ScAl2N3 (P63mc), +2.25% shear strain between [1-100] and [11-20] by PBEsol -> low-frequency dielectric constant 10.8
WMoS4 (P-3m1), -0.5% biaxial strain in the (0001) plane by PBE+D3(BJ) -> low-frequency dielectric constant 12.2
tetragonal SnSiO4 (No. 88) by PBEsol -> low-frequency dielectric constant 17.0
rhombohedral magnesium zirconate (No. 161) by PBE -> low-frequency dielectric constant 20.4
alpha-silicon nitride, -1.5% biaxial strain in the (10-10) plane by PBEsol -> low-frequency dielectric constant 8.2 [measured: unstrained Si3N4 (α, P31c): static permittivity = 7.68 (CVD, at 35 GHz, density 3.15 g/cm3)]
Ba2CaMoO6 (Fm-3m), +1.5% biaxial strain in the (001) plane by PBE -> low-frequency dielectric constant 83.7
rock salt rubidium fluoride by PBEsol -> low-frequency dielectric constant 7.0 [measured: static permittivity = 6.48 (290 K)]
tetragonal zirconia (No. 137), -1.5% biaxial strain in the (001) plane by PBE -> low-frequency dielectric constant 53.6 [measured: unstrained ZrO2 (tetragonal, P42/nmc): static permittivity = 26 (ceramic, 298 K, at 100 kHz)]
anatase-type SnO2 (I41/amd) by PBEsol -> low-frequency dielectric constant 9.6 [measured: SnO2 (cassiterite, P42/mnm): static permittivity = 14 (natural mineral grains)]
Mg4SeTe3 (P3m1), +1% biaxial strain in the (0001) plane, other dimensions held by PBE -> low-frequency dielectric constant 8.2
trigonal HgAs2O6 (No. 162), +2.25% biaxial strain in the (0001) plane by PBEsol (remark: doubtful) -> low-frequency dielectric constant 14.8
cubic lithium fluoride (No. 216) by LDA -> low-frequency dielectric constant 4.1 [measured: LiF (Fm-3m): static permittivity = 9.27 (298 K, static field)]
w-BN (P63mc), -3% uniaxial strain along [0001] by PBEsol+D3(BJ) -> low-frequency dielectric constant 6.6 [measured: unstrained BN (cubic): static permittivity = 7.1 (polycrystal, 298 K, hot-pressed compact of crystallites, infrared reflectivity oscillator analysis)]
tetragonal hafnium germanate (No. 119) by PBEsol -> low-frequency dielectric constant 12.2
Na3PS4 (I-43m), +3% uniaxial strain along [111] by PBEsol -> low-frequency dielectric constant 11.5
MgBe2P2 (P-3m1), -2.4% uniaxial strain along [11-20], other dimensions held by LDA -> low-frequency dielectric constant 16.0
trigonal AlB2N2P (No. 156) by PBEsol (remark: doubtful) -> low-frequency dielectric constant 10.6
monoclinic ThHf2O6 (No. 15), on the lattice of ThTi2O6 by r2SCAN -> low-frequency dielectric constant 18.2
spinel-type lithium molybdate by PBEsol -> low-frequency dielectric constant 10.8 [measured: Li2MoO4 (rhombohedral, R-3): static permittivity = 5.61 (ceramic, microwave frequency, 95.7% dense, cold sintered)]
rhombohedral MgLa2TiO6 (No. 148) by PBE -> low-frequency dielectric constant 78.0 [measured: MgLa2TiO6 (P21/c): static permittivity = 29 (ceramic, microwave frequency)]
Al2PAs (R3m), +1.2% biaxial strain in the (0001) plane by PBEsol -> low-frequency dielectric constant 11.2
SnSi4C5 (I-4m2), -1.5% biaxial strain in the (001) plane by PBE (remark: doubtful) -> low-frequency dielectric constant 11.1
orthorhombic LuYAl2O6 (No. 44) by PBEsol -> low-frequency dielectric constant 29.8
hexagonal YGaO3 (No. 194) by PBE -> low-frequency dielectric constant 27.0